First-principles data

Crystal & Space group & Case & experiment & Functional & Remark & Result \\
\hline
ZnSnN2 & R3m & (11-20) surface, 6.8 Å film & - & PBE & - & avg. NN distance r$_{NN}$ 1.994 Å; z$_{max}$ − z$_{min}$ of the slab's atomic positions 5.299 Å; separation of the closest pair of atoms 1.938 Å \\
rhombohedral Pb$_{5}$S$_{3}$Te$_{2}$(11$\bar{2}$0) surface & R$\bar{3}$m, No. 166 & film 4.3 angstroms in thickness & - & LDA & - & calculated VBM–CBM gap 1.39 eV \\
rhombohedral CoPd(10$\bar{1}$0) surface & R$\bar{3}$m, No. 166 & film 6.2 angstroms in thickness & - & PBE & - & total magnetic moment per atom 1.12 Bohr magnetons per atom \\
orthorhombic Hf$_{3}$O$_{8}$Zr & Pmm2, No. 25 & neutral Zr interstitial, 24 atoms per supercell & - & PBE & - & maximum displacement of a host atom from its unrelaxed position 0.205 Å \\
rhombohedral LaY(11$\bar{2}$0) surface & R3m, No. 160 & film 7.4 angstroms in thickness & - & PBE & - & avg. NN distance r$_{NN}$ 3.504 Å; z$_{max}$ − z$_{min}$ of the slab's atomic positions 5.689 Å; separation of the closest pair of atoms 3.414 Å \\
rutile F$_{2}$Mg(101) surface & P4$_{2}$/mnm, No. 136 & film 7.7 angstroms in thickness & - & PBE & - & electron affinity 2.43 eV \\
LiZnP & F-43m & - & - & r²SCAN & - & longitudinal acoustic velocity (polycrystalline average) 6.258 km s⁻¹; S-wave velocity of the polycrystalline material 3.924 km s⁻¹; Θ$_{D}$ (elastic) 516.1 K \\
orthorhombic GeHfO$_{4}$ & Cmmm, No. 65 & - & - & HSE06@PBE & - & calculated minimum direct band gap 3.262 eV \\
GeSb2S4 & R3m & Br substituting for S (site 2 of 4), 1 in 16 & - & PET-OMAD-S (machine-learned potential) & doubtful: it includes the strain energy of another functional's geometry & substitution energy 0.01 eV \\
SiGe & P1 & neutral Si vacancy (site 4 of 5), 30-atom cell, Ge-rich & - & r²SCAN & doubtful & defect formation energy 3.08 eV \\
VAl3O6 & R3 & Cd substituting for V, 1 in 4 & - & PBE & - & total spin moment m$_{s}$ of the cell 5 μB; largest on-site spin moment 1.228 μB \\
rhombohedral CHfN$_{3}$Zr$_{3}$ & R3m, No. 160 & O replacing N (site 2 of 3), on 1 of 12 sublattice sites & - & r²SCAN & - & unit cell dimension a 3.251 Å; unit-cell edge length c 32.00 Å; mean distance between the dopant and its 6 nearest neighbours 2.381 Å; volumetric strain based on volume per atom 0.112 % \\
3C-AlN(110) surface & - & film 4.6 angstroms in thickness & AlN (P63mc): electron affinity 1.9 eV & PBEsol & - & electron affinity 3.62 eV \\
cubic O$_{3}$Re & - & - & - & PBE & doubtful & near-Fermi-level density of states (DOS, window half-width ≈ 0.4 eV) 0.249 states/eV per atom \\
monoclinic AlO$_{4}$Ta & C2/m, No. 12 & Cl replacing O (site 1 of 4), on 1 of 24 sublattice sites & - & PBEsol & - & substitution energy 5.73 eV \\
monoclinic GeMg$_{2}$N$_{4}$Si & Pc, No. 7 & - & - & PBE & - & orientationally averaged effective hole mass (harmonic average) 1.701 m0 \\